Simulation summary

Q: What does DFT-r2SCAN give for tetragonal Fe₄Pd₅Pt [P4/mmm, #123]?
A: The mean Bader effective charge QB of Fe is 0.60 e, the mean Bader effective charge QB of Pd is -0.44 e and the mean Bader effective charge QB of Pt is -0.21 e.

Q: What does DFT-r2SCAN give for orthorhombic MgGaBO₄ [Cmcm, #63]?
A: The mean Bader effective charge QB of Mg is 1.76 e, the mean Bader effective charge QB of Ga is 1.94 e, the mean Bader effective charge QB of B is 2.42 e and the mean Bader effective charge QB of O is -1.53 e.

Task: estimate the r2SCAN+rVV10 result for monoclinic RbKSiTeS₂ [C2/m, #12].
Answer: mean Bader effective charge QB of Rb 0.81 e, mean Bader effective charge QB of K 0.83 e, mean Bader effective charge QB of Si 2.24 e, mean Bader effective charge QB of Te -1.00 e and mean Bader effective charge QB of S -1.44 e

Task: estimate the DFT-r2SCAN result for Ni2PtIn [I-4m2].
Answer: mean Bader effective charge QB of Ni 0.07 e, mean Bader effective charge QB of Pt -0.91 e and mean Bader effective charge QB of In 0.77 e